Calculated properties

[scalar-relativistic LDA] neutral Ca atom interacting with a neutral Nb atom in vacuum, lowest-energy electronic solution found, vs. two non-interacting atoms (remark: not checked against measurements): pair potential V(r) at r = 0.25 Å = 8703.0 eV, pair potential V(r) at r = 0.3 Å = 5750.2 eV, pair potential V(r) at r = 0.35 Å = 3982.9 eV, pair potential V(r) at r = 0.4 Å = 2747.5 eV, pair potential V(r) at r = 0.45 Å = 1960.3 eV, pair potential V(r) at r = 0.5 Å = 1444.5 eV
[rev-vdW-DF2 + harmonic transition-state theory] outward diffusion of H at the ferromagnetic Co(0001) surface, 2.1 H atoms/nm², from its most stable site 2.15 to 4.3 Å deep to that up to 2.15 Å deep, no tunneling: log₁₀[k(200 °C)/s⁻¹] = 5.5, log₁₀[k(300 °C)/s⁻¹] = 6.9, log₁₀[k(400 °C)/s⁻¹] = 7.8
[transition-state theory on optB88-vdW//r²SCAN+rVV10] bare Mo(110), reaction MoCl5 → MoCl4* + Cl* at a full inhibitor layer of phenol (bound by phenol → C6H5O* + ½ H2; 2.6 per nm²), 1.54 nm² cell, gas at 10 Pa (remark: not checked against measurements; each molecule is taken to wait as the bound ion; with estimated vibrations): log10 kr (reverse reaction, kr in s⁻¹) at 400 °C = 12.1
[PBEsol on HSE06 geometries] beta-Si3N4, gold-on-silicon substitution (AuSi), charge +1, spin 1, about C1 symmetry, nucleus: N with 2 Si at 1.74 to 1.75 Å and 1 Au at 2.04 Å, 2.98 Å from the atom with the most spin: a_iso(¹⁴N) = 6.01 MHz, nitrogen-14 anisotropic hyperfine parameter (A∥ − a)/2 = 4.02 MHz, ¹⁴N NQCC = 3.99 MHz, spin density integrated over the atom's Voronoi cell = 0.173 electrons
[transition-state theory on RPBE//r²SCAN+rVV10] chlorine-terminated Si(001)-2×1 surface, reaction P(SiH3)3(g) + Cl* → P(SiH3)2* + SiH3Cl(g) (exchange with a surface group; the two bonds swap partners) at a surface Ge atom next to Si, in-plane supercell area 2.36 nm² (remark: not checked against measurements): log10 of the rate in s⁻¹ per unoccupied site for gas-phase reactant at 1 Torr crossing the barrier at 400 °C = -21.5, log10 of the rate in s⁻¹ per unoccupied site for gas-phase reactant at 1 Torr crossing the barrier at 600 °C = -16.8, log10 of the rate in s⁻¹ per unoccupied site for gas-phase reactant at 1 Torr crossing the barrier at 800 °C = -13.9, log10 of the rate in s⁻¹ per unoccupied site for gas-phase reactant at 1 Torr crossing the barrier at 1000 °C = -11.8
[ωB97X-D3(BJ)] gaseous C(OH)2⁻, doublet, in loosely held pieces, anion of: dihydroxocarbon: minimum C-O distance = 1.232 Å
[r²SCAN+rVV10] Zr-doped layered hexagonal GaN with charge-compensating cation vacancies (Zr on 18.8%, vacancies on 6.25% of cation sites), layers held flat, unstressed, disorder represented by a single Ga36Zr9N48 quasirandom cell (remark: the same calculation in HSE06 missed its lab check): calculated band-gap energy (counting any defect levels) = 1.95 eV
[HSE06 + one-dimensional multiphonon theory] monoclinic HfO2, iridium-on-hafnium substitution (IrHf), overall spin moment 1 μB when the defect charge is -2, 0 μB when it is -3 (remark: one charge is never the lowest (negative U); such values missed their lab check badly, and real capture can be far faster): electron trapping cross-section at room temperature, direct multiphonon mechanism, trap charge -2 before capture = 1.2e-19 cm², electron trapping cross-section at 150 K, direct multiphonon mechanism, trap charge -2 before capture = 4.1e-21 cm², electron trapping cross-section at 450 K, direct multiphonon mechanism, trap charge -2 before capture = 6.2e-19 cm², direct multiphonon electron capture coefficient at room temperature for the defect in charge state -2 = 1.1e-12 cm³/s, thermal activation energy of σn near 300 K, electron capture at q = -2 = 0.11 eV
[ωB97M-V//ωB97X-D3(BJ)] gaseous dmap, name: 1-dimethylamino-2-propoxyl radical: O(2p) character of the attached electron's orbital at the anion's equilibrium geometry = 78 %, C(2p) character of the attached electron's orbital at the anion's equilibrium geometry = 14 %, RMS radius of the excess-electron orbital in the relaxed anion = 1.5 Å
[HSE06 ΔSCF on r²SCAN+rVV10 geometries] amorphous SiO2 with a surface OH density of 4.1 nm⁻², Si atom (in Cl4Si2; bonded to 3 Cl and Si) of the adsorbed product of the step O-H* + O-Si(SiCl3)Cl2* → (O)2Si(SiCl3)Cl* + HCl (earlier: Si2Cl6 binds at O-H and loses Cl as HCl; SiCl3 = trichlorosilyl), at a coverage of 0.69/nm² (remark: its lab check passed, but had no case like this; one small patch, and a learned potential made the glass; the surface is metastable, as it has a lower form; the product may have lower forms): Si 2p3/2 core-electron binding energy (CEBE) from the adsorbate-free substrate's vacuum level on a scale anchored to one measured line = 108.55 eV, Si 2p3/2 chemical shift referenced to the substrate's own Si 2p3/2 line = -0.36 eV
[DFT-r2SCAN] amorphous phase of InGaZnO4 (270 K/ps quench), Zn atom (with a share of the trapped electrons; neighbours O at 1.91, 2.00 and 2.36 Å; nearest metal Zn at 2.50 Å; 1.67 Å from the defect) at an O vacancy holding one H (charge -1; as H on metal; the missing O was bonded to 1 In, 1 Ga and 2 Zn; nearest metals Zn at 1.7 Å, Zn at 1.8 Å, Ga at 1.8 Å, In at 2.6 Å and Zn at 3.3 Å) (remark: a learned potential made the glass; it may ionize in a larger cell; metals trap two of the electrons, and in HSE06 such forms are almost never as stable as charge +1): number of s electrons gained within the atom's sphere on introducing the defect = 0.10
[ωB97X-D3(BJ)] gaseous NiHCl, name: chlorohydridonickel: net atomic charge of nickel in the Hirshfeld scheme = 0.42 e, net atomic charge of hydrogen in the Hirshfeld scheme = -0.12 e, net atomic charge of chlorine in the Hirshfeld scheme = -0.29 e, Hirshfeld Nα − Nβ for the Ni atom = 1.82, Hirshfeld Nα − Nβ for the H atom = 0.07, Hirshfeld Nα − Nβ for the Cl atom = 0.10
[transition-state theory on rev-vdW-DF2//r²SCAN+rVV10] TiN (100), bare, reaction SiMe3Cl → SiC3H9* + Cl* (SiMe3Cl = chlorotrimethylsilane), 10 Pa gas pressure, 1.16 nm² cell (remark: this method missed its lab check on sticking probabilities; its electronic state is in doubt; with estimated vibrations): Arrhenius Ea of the reaction from the adsorbed state at 250 °C = 1.01 eV, decadic logarithm of the rate coefficient in s⁻¹ for reaction out of the adsorbed state at 250 °C = 1.9, log10 kr (reverse reaction, kr in s⁻¹) at 250 °C = -3.4, log10 of the reaction probability per impingement at T = 250 °C = -9.7
[r²SCAN ΔSCF on r²SCAN+rVV10 geometries] uncovered (111) face of iridium, surface Ir atom (bonded to H and 9 Ir; 0.1 Å above the adsorbate-free surface's top heavy atom) beside reacted HBr (split into Br (on Ir) and H (on Ir)), at a coverage of 0.98/nm² (remark: other products may be lower): Ir 4f7/2 binding energy (referenced to the Fermi level, calibrated to one measured line) = 60.53 eV, Ir 4f7/2 chemical shift referenced to the substrate's own Ir 4f7/2 line = -0.28 eV, initial-state term of ΔEB(Ir 4f7/2) relative to the substrate line = -0.45 eV, final-state component of the Ir 4f7/2 CLS (referenced to the substrate line) = 0.17 eV
[DFT-r2SCAN] Ru (P63/mmc), slip by 1/3[-12-10] on (10-10), under 3% compressive strain along the plane's normal, counting the work against that constant stress (remark: not checked against measurements): unstable stacking energy, atoms relaxed only perpendicular to the fault plane = 1606 mJ/m², fractional slip displacement at the energy maximum, relaxed only along the plane normal = 0.46, τ_max (relaxed only along the normal) = 22.91 GPa
[HSE06+rVV10 on r²SCAN+rVV10 geometries] one Ag atom on free-standing pristine monolayer 1H-WSe2 (remark: the same calculation in r2SCAN+rVV10 missed its lab check): E_sheet + E_free atom − E_sheet+atom at the most stable site = 0.60 eV, transition-state energy for penetration relative to the free atom = 3.92 eV
[CCSD(T)//ωB97X-D3(BJ)] gas-phase dissociative electron attachment e⁻ + In(vinyl) → In + C2H3⁻ (remark: not checked against measurements): thermochemical onset at 0 K = 1.92 eV
[ωB97X-D3(BJ)] gaseous PdI2⁺, doublet, rearranged, cation of: palladium diiodide: vibrational wavenumber in the harmonic approximation (mode 1 out of 3, lowest first) = 122 cm^-1, vibrational wavenumber in the harmonic approximation (mode 2 out of 3, lowest first) = 146 cm^-1, vibrational wavenumber in the harmonic approximation (mode 3 out of 3, lowest first) = 245 cm^-1
[r²SCAN + Landauer transport] substitutional Cu on the Al site of the Σ9(221)[1-10] symmetric tilt grain boundary in CsCl-type RuAl, GB solute coverage = 3.75 atoms nm⁻² (remark: this method missed its lab check on pure metals' clean boundaries; may not be converged): excess specific resistance relative to the clean boundary = 0.337 fΩ m², RA product = 1.19 fΩ m², ⟨R⟩, average electron reflection probability = 62.1 %, specific Landauer conductance (per unit area) = 0.5228 ×10¹⁵ S/m²
[DFT-HSE06] B4C (Cm), interstitial chromium (Cr_i) (remark: a lower state may be missing; less sure for a partly filled d or f shell; a charge may not be stable; the host's gap may be too narrow; this method missed its lab check): E(3+/2+) - E_VBM = 0.02 eV, E_CBM - E(3+/2+) = 3.78 eV
[DFT-r2SCAN] a-InGaO (In:Ga = 3:1), O atom (bonded to 2 In and 1 Ga; 1.70 Å from the defect) at an O vacancy holding two H (charge +2; as one H on metal and a hydroxyl; the missing O was bonded to 1 In and 2 Ga; nearest metals Ga at 1.7 Å, Ga at 2.2 Å, In at 2.4 Å, In at 3.2 Å and Ga at 3.4 Å) (remark: such values missed their lab check; a learned potential made the glass; includes a lasting rearrangement of the glass; the sign means little, as η is near 1): ¹⁷O NMR quadrupolar coupling parameter C_Q = -2.42 MHz, asymmetry parameter of the nuclear quadrupole interaction = 0.98
[ωB97X-D3(BJ)] metathesis reaction Nb(CH3)3Cl2 + Si2H6 → NbH(CH3)3Cl + SiH3SiH2Cl in the gas phase: entropy of reaction at 298 K and 1 bar = 22.5 J/(mol K), vibrational zero-point term in ΔrH = 0.6 kJ/mol
[RPBE//rev-vdW-DF2] reaction Sc(CH3NC(CH3)NCH2)Cp2* → ScCp2* + CH3NC(CH3)NCH2* on Al/Sc-terminated Al3Sc(111) (remark: this method puts whole depositions too far uphill): reaction energy at infinite separation of the adsorbed species = 0.15 eV
[detailed balance with unit sticking on optB88-vdW//rev-vdW-DF2] BH2Br_ads on tungsten (110) (remark: the same calculation in rev-vdW-DF2 missed its lab check on binding energies): log10 of the desorption rate constant in s⁻¹ at 200 °C = -13.3, log10 of the desorption rate constant in s⁻¹ at 300 °C = -8.0, log10 of the desorption rate constant in s⁻¹ at 400 °C = -4.3